DFT results

Formula; Symmetry; System; Functional; Remark; Result
D023 Al₃Zr; I4/mmm; D023 structure; r²SCAN with spin–orbit coupling; not checked against measurements; "spin-summed Fermi surface area 15.9 Å⁻²; average carrier speed at the Fermi level 7.78 ×10⁵ m/s; DOS at E_F 0.238 states/(eV atom)"
O at the Σ3 (111)[1-10] symmetric tilt grain boundary in fcc Ir; -; one solute atom per 0.77 nm²; RPBE; only its sign in r2SCAN was checked against measurements; solute-induced change in the work of separation per solute atom in the Rice-Wang model, lowest-energy site on either fracture surface (negative = embrittling) -3.54 eV
Co(CO)3 adsorbed on Co/Si-terminated CoSi2(110); -; -; r²SCAN+rVV10//rev-vdW-DF2; the same calculation in rev-vdW-DF2 missed its lab check; ΔE_form (ref. Co(s), CH₄(g), H₂O(g), H₂(g)) 4.51 eV
B₄C; Cm; substitutional nitrogen on the carbon site, on the 2a site with 4 B neighbours at a mean 1.56 Å; DD-RSH-CAM; -; "nearest-neighbour distance d_NN of N (neighbour: B), charge +1 1.39 Å; N off-site displacement, q = +1 0.02 Å; nearest-neighbour distance d_NN of N (neighbour: B), charge -1 1.40 Å; N off-site displacement, q = -1 0.63 Å"
NF₃ adsorbed on the amorphous InGaZnO₄ surface carrying 6.9 OH per square nanometre; -; coverage 0.86 per nm², intact; rev-vdW-DF2//r²SCAN+rVV10; "not checked against measurements; one small patch, and a learned potential made the glass; the surface is metastable, as it has a lower form; at best metastable, as a reacted form is lower in r2SCAN+rVV10"; adsorption energy, defined as E(adsorbate/surface) − E(surface) − E(free adsorbate) -0.23 eV
H-Si(100)(2×1) with one Si-H bond on each dimer atom; -; one impact of a neutral 25 eV Ar atom, incident along the normal, on a line that passes 0.35 Å from H 1.4 Å above the top and 0.28 Å from Si at the top, slab at 0 K, at the moment of the greatest force on the projectile; DFT-r2SCAN; "not checked against measurements; one trajectory, not a mean"; relative potential energy (reference: substrate at rest, projectile far from the surface) 10.71 eV
normal O site near the interface of an amorphous HfO₂ film on amorphous InGaZnO₄; -; 1.4 Å into the amorphous InGaZnO4 from interface 1, total charge +1, reaction: O-H → H on another O, sought towards the channel's middle; r²SCAN + harmonic transition-state theory; "one path at one site in one model; only H's modes are counted, with one too many at the saddle; no tunnelling; not checked against measurements"; "KIE (k_H/k_D) of the forward reaction at 125 °C 2.2; KIE (k_H/k_D) of the forward reaction at 400 °C 1.5"
bare ruthenium(0001); -; "(cyclopentadienyl)tris(dimethylamido)hafnium adsorbed on a full inhibitor layer of pyridine (bound by pyridine → pyridine*; 2.5 per nm²), 1.57 nm² cell"; transition-state theory on r²SCAN+rVV10; "not checked against measurements; with estimated vibrations"; "Arrhenius desorption activation energy of the intact molecule at 250 °C 0.89 eV; log10 A (s⁻¹), molecular desorption, 250 °C 19.1; log10 k_des (k_des in s⁻¹) for desorption of the intact molecule at 150 °C 8.5; log10 k_des (k_des in s⁻¹) for desorption of the intact molecule at 250 °C 10.5; log10 k_des (k_des in s⁻¹) for desorption of the intact molecule at 350 °C 11.9"
rutile TiO2 with 2 Ga for Ti and 1 O vacancy in 8 formula units; -; lowest arrangement found, (110) film clamped to the lattice of RuO2, space group P1, the ideal rutile cell's axes a ≤ b; r²SCAN+rVV10; "this method missed its lab check; for one orientation of the dopants; the cell is polar, so this may be a frozen ferroelectric's response; r2SCAN+rVV10 missed a lab check of how strain shifts anatase's soft mode; undoped rutile TiO2 comes out much too soft"; "frequency of the a-polarised soft phonon 78 cm-1; soft-mode frequency ω_s in the b direction 78 cm-1; frequency of the soft mode polarized along c 113 cm-1; Δε_soft/ε_ion along a 0.16; relative weight of the soft mode in the phonon part of the permittivity (E ∥ b) 0.34; ratio of the soft-mode dielectric strength to the ionic permittivity along c 0.33"
amorphous HfO₂ surface with an OH density of 6.7 nm⁻²; -; "reaction O-H* + HfI4 → O-HfI3* + HI at a full inhibitor layer of (dimethylamino)trimethylsilane (bound by SiMe3(NMe2) + H* → SiC3H9* + C2H7N; 2.5 per nm²), 1.19 nm² cell"; optB88-vdW//r²SCAN+rVV10; "not checked against measurements; one patch of a glass that a learned potential made"; "transition-state level, with the zero of energy at the separated reactants 0.53 eV; surface reaction barrier starting from the adsorbed state 1.44 eV; shift of the transition-state energy by the inhibitor, inhibited less uninhibited surface, each at its best site 2.50 eV; energy of the adsorbed products relative to the separated reactants -0.98 eV; ΔE_rxn (separated reactants → separated products) -0.56 eV"
the aqueous reaction HF + SiF(SiH3)3 → SiF2(SiH3)2 + SiH4; -; undissociated molecules at 1 mol/L in pure water, no explicit solvent; PBE0-D3(BJ)/SMD//B3LYP-D4; "checked against only a few measurements; the continuum hydrates HF too weakly"; Gibbs free energy of reaction at 25 °C -105.8 kJ mol⁻¹
4H-SiC; -; tungsten interstitial defect, net spin 0 μB at charge +2 and 1 μB at charge +1; HISS; such values missed their lab check; "relaxation energy in charge state +2, from the equilibrium geometry of charge state +1 0.42 eV; Huang-Rhys parameter for charge state +2, from the relaxed geometry of charge state +1 15; effective phonon frequency ħΩ for charge state +2 in the +2/+1 configuration coordinate diagram 24 meV; relaxation energy in charge state +1, from the equilibrium geometry of charge state +2 0.50 eV; Huang-Rhys parameter for charge state +1, from the relaxed geometry of charge state +2 14; effective phonon frequency ħΩ for charge state +1 in the +2/+1 configuration coordinate diagram 31 meV"